DFT results

crystal; system; method; remark; result
bare Si(100) in the p(2×2) buckled-dimer reconstruction; "F atom (bonded to S; one of 4 alike) of intact adsorbed SF4, coverage 0.85 per nm²"; HSE06 ΔSCF on r2SCAN+rVV10 geometries; "not checked against measurements; at best metastable, as a reacted form is lower"; F 1s binding energy shift vs. S-bonded F in gaseous SF₄ (F–S bond length 1.66 Å) -3.14 eV
bare AlN(10-10); "F atom (in F4W; bonded to W, and to Al of the surface; one of 2 alike) of reacted WF6 (split into F4W (on Al and N) and 2 × F (on Al)), coverage 1.08 per nm²"; PBEsol ΔSCF on r2SCAN+rVV10 geometries; "not checked against measurements; other products may be lower"; F 1s binding energy shift relative to F bonded to W in gas-phase WF₆ -2.72 eV